amorphous gallium zinc oxide with an atomic Ga:Zn ratio of 5:1, Ga atom (bonded to 4 O; 3.92 Å from the defect) at interstitial H (charge -1; as a hydroxyl; nearest metals Ga at 2.2 Å, Zn at 2.5 Å, Ga at 2.5 Å, Ga at 2.7 Å and Ga at 3.1 Å) | LAK on r²SCAN geometries (remark: such values missed their lab check; a learned potential made the glass; metals trap two of the electrons; includes a lasting rearrangement of the glass) | quadrupole interaction constant C_Q of the ⁷¹Ga nucleus: -16.6 MHz
amorphous indium gallium oxide with an atomic In:Ga ratio of 1:5, Ga atom (bonded to 5 O; 3.05 Å from the defect) at an O vacancy (charge +2; the missing O was bonded to 4 Ga; nearest metals Ga at 2.2 Å, Ga at 2.3 Å, Ga at 3.1 Å, Ga at 3.1 Å and Ga at 3.1 Å) | r2SCAN (remark: such values missed their lab check; a learned potential made the glass; includes a lasting rearrangement of the glass; the sign means little, as η is near 1) | quadrupole interaction constant C_Q of the ⁷¹Ga nucleus: 21.7 MHz | asymmetry parameter η of the electric field gradient tensor: 0.91